DFT results

freestanding (010)-oriented nonpolar Pbcn HfO2 thin film with a thickness of 5 cation layers, clean slab, indexed to a 4.9 × 5.7 × 5.2 Å bulk cell by HSE06 on r²SCAN+rVV10 geometries (remark: not checked against measurements; the k-mesh can miss a band edge) => ionization energy averaged over both surfaces 8.02 eV, E_vac − E_CBM averaged over both faces 2.24 eV, calculated VBM–CBM gap (counting any surface states) 5.78 eV
beta-silicon nitride, point defect C(Si), charge -3, spin 1/2, about C1 symmetry, nucleus: N with 3 Si at 1.66 to 1.89 Å, 2.51 Å from the atom with the most spin by r²SCAN on HSE06 geometries (remark: this charge is never the stable one; in a test radical the isotropic part was over 25% off the all-electron value) => ¹⁴N isotropic hyperfine coupling constant 8.64 MHz, axial part b of the ¹⁴N hyperfine interaction (A∥ = a_iso + 2b) 2.12 MHz